Simulation summary

compound & case & functional & remark & result \\
\hline
an isolated pair of neutral Mn and Se atoms & lowest electronic state found, relative to the separate atoms & scalar-relativistic CCSD(T) & not checked against measurements & interaction energy ΔE$_{int}$ at 0.9 Å 173.9 eV; interaction energy ΔE$_{int}$ at 1 Å 107.9 eV; interaction energy ΔE$_{int}$ at 1.2 Å 43.20 eV; interaction energy ΔE$_{int}$ at 1.3 Å 27.15 eV; interaction energy ΔE$_{int}$ at 1.4 Å 16.70 eV; interaction energy ΔE$_{int}$ at 1.5 Å 9.734 eV \\
an isolated pair of neutral Mg and Ag atoms & lowest electronic state found, relative to the separate atoms & scalar-relativistic CCSD(T) & not checked against measurements & interaction energy ΔE$_{int}$ at 0.2 Å 10233.7 eV; interaction energy ΔE$_{int}$ at 0.25 Å 6281.1 eV; interaction energy ΔE$_{int}$ at 0.3 Å 4129.1 eV; interaction energy ΔE$_{int}$ at 0.35 Å 2876.9 eV; interaction energy ΔE$_{int}$ at 0.4 Å 2062.1 eV; interaction energy ΔE$_{int}$ at 0.45 Å 1485.5 eV \\
two-atom system of uncharged Nb and Sb in free space & lowest-energy electronic solution found, vs. two non-interacting atoms & scalar-relativistic CCSD(T) & not checked against measurements; less sure, as one determinant describes the pair poorly & interaction energy ΔE$_{int}$ at 1.4 Å 50.11 eV \\
two-atom system of uncharged B and Mg in free space & lowest-energy electronic solution found, vs. two non-interacting atoms & scalar-relativistic CCSD(T) & not checked against measurements & interaction energy ΔE$_{int}$ at 1.3 Å 8.866 eV; interaction energy ΔE$_{int}$ at 1.4 Å 6.137 eV; interaction energy ΔE$_{int}$ at 1.5 Å 4.124 eV; interaction energy ΔE$_{int}$ at 1.6 Å 2.694 eV; interaction energy ΔE$_{int}$ at 1.8 Å 1.096 eV; interaction energy ΔE$_{int}$ at 2 Å 0.105 eV \\
two-atom system of uncharged Ne and W in free space & lowest-energy electronic solution found, vs. two non-interacting atoms & scalar-relativistic PBE0 & not checked against measurements; lacks spin-orbit coupling, which matters here & interaction energy ΔE$_{int}$ at 2.4 Å 0.486 eV; interaction energy ΔE$_{int}$ at 2.6 Å 0.270 eV; interaction energy ΔE$_{int}$ at 2.8 Å 0.150 eV; interaction energy ΔE$_{int}$ at 3 Å 0.082 eV \\
two-atom system of uncharged Si and I in free space & lowest-energy electronic solution found, vs. two non-interacting atoms & scalar-relativistic r2SCAN & not checked against measurements & interaction energy ΔE$_{int}$ at 1.2 Å 63.19 eV; interaction energy ΔE$_{int}$ at 1.3 Å 43.39 eV; interaction energy ΔE$_{int}$ at 1.4 Å 29.08 eV; interaction energy ΔE$_{int}$ at 1.5 Å 18.75 eV; interaction energy ΔE$_{int}$ at 1.6 Å 11.40 eV; interaction energy ΔE$_{int}$ at 1.8 Å 2.698 eV \\
two-atom system of uncharged I and Ba in free space & lowest-energy electronic solution found, vs. two non-interacting atoms & scalar-relativistic LDA & not checked against measurements & interaction energy ΔE$_{int}$ at 0.35 Å 10444.8 eV; interaction energy ΔE$_{int}$ at 0.4 Å 7252.7 eV; interaction energy ΔE$_{int}$ at 0.45 Å 5189.5 eV; interaction energy ΔE$_{int}$ at 0.5 Å 3790.0 eV; interaction energy ΔE$_{int}$ at 0.6 Å 2078.3 eV; interaction energy ΔE$_{int}$ at 0.7 Å 1256.3 eV \\
two-atom system of uncharged O and Cu in free space & lowest-energy electronic solution found, vs. two non-interacting atoms & scalar-relativistic ωB97M-V & not checked against measurements & interaction energy ΔE$_{int}$ at 1.5 Å -2.132 eV \\
two-atom system of uncharged Li and Be in free space & lowest-energy electronic solution found, vs. two non-interacting atoms & scalar-relativistic MP2 & not checked against measurements & interaction energy ΔE$_{int}$ at 1.2 Å 5.826 eV; interaction energy ΔE$_{int}$ at 1.3 Å 4.571 eV; interaction energy ΔE$_{int}$ at 1.4 Å 3.456 eV; interaction energy ΔE$_{int}$ at 1.5 Å 2.566 eV; interaction energy ΔE$_{int}$ at 1.6 Å 1.875 eV; interaction energy ΔE$_{int}$ at 1.8 Å 0.987 eV \\
two-atom system of uncharged Ru and Pd in free space & lowest-energy electronic solution found, vs. two non-interacting atoms & scalar-relativistic Hartree-Fock & not checked against measurements & interaction energy ΔE$_{int}$ at 0.8 Å 557.6 eV; interaction energy ΔE$_{int}$ at 0.9 Å 327.8 eV; interaction energy ΔE$_{int}$ at 1 Å 198.5 eV; interaction energy ΔE$_{int}$ at 1.1 Å 122.9 eV; interaction energy ΔE$_{int}$ at 1.2 Å 77.71 eV; interaction energy ΔE$_{int}$ at 1.3 Å 50.31 eV \\
two-atom system of uncharged Na and W in free space & lowest-energy electronic solution found, vs. two non-interacting atoms & scalar-relativistic MP2 & not checked against measurements; lacks spin-orbit coupling, which matters here; less sure, as one determinant describes the pair poorly & interaction energy ΔE$_{int}$ at 1.6 Å 9.176 eV; interaction energy ΔE$_{int}$ at 1.8 Å 4.355 eV; interaction energy ΔE$_{int}$ at 2 Å 1.867 eV; interaction energy ΔE$_{int}$ at 2.2 Å 0.519 eV; interaction energy ΔE$_{int}$ at 2.4 Å -0.194 eV; interaction energy ΔE$_{int}$ at 2.6 Å -0.536 eV \\
two-atom system of uncharged V and Hf in free space & lowest-energy electronic solution found, vs. two non-interacting atoms & scalar-relativistic ωB97M-V & not checked against measurements & interaction energy ΔE$_{int}$ at 0.7 Å 630.1 eV; interaction energy ΔE$_{int}$ at 0.8 Å 359.9 eV; interaction energy ΔE$_{int}$ at 0.9 Å 209.0 eV \\